Simulation summary

crystal  symmetry  method  calculated band gap [eV]  measured
AgBiS$_2$  R$\bar{3}$m, no. 166  DFT-HSE06  1.14  AgBiS2 (phase not stated): optical gap = 0.9 eV (reflectivity)